Calculated properties

We ran PET-OMat-S (machine-learned potential) on Al4SnSiS2 [I-4] and found that its heat of formation is -0.31 eV per atom.
When orthorhombic AlAu<sub>2</sub>Mn [Pmmm] is calculated with MACE-MPA-0 (machine-learned potential) (remark: doubtful: it relaxed to a cell whose proportions differ from the given one's by over 8%), the heat of formation is -0.22 eV per atom.
As measured, ZrSi (orthorhombic) has a formation enthalpy of -35.4 kcal/mol, or -0.768 eV/atom. When orthorhombic ZrSi [Cmmm] is calculated with optB88-vdW, the heat of formation is -0.51 eV per atom.
When rhombohedral ZrBiLaPbO<sub>6</sub> [R3] is calculated with r²SCAN, the heat of formation is -2.60 eV per atom.
When trigonal HfHgN<sub>2</sub> [P3m1] is calculated with LDA, the heat of formation is -0.75 eV per atom.
When tetragonal Sn<sub>7</sub>Ir<sub>2</sub>Ca [I4/mmm] is calculated with BLYP, the heat of formation is -0.17 eV per atom.
We ran SevenNet-l3i5 (machine-learned potential) on KYO2 [P63/mmc] and found that its heat of formation is -2.75 eV per atom.
When monoclinic Ni<sub>7</sub>Fe<sub>5</sub> [C2/m] is calculated with PBEsol, the heat of formation is -0.04 eV per atom.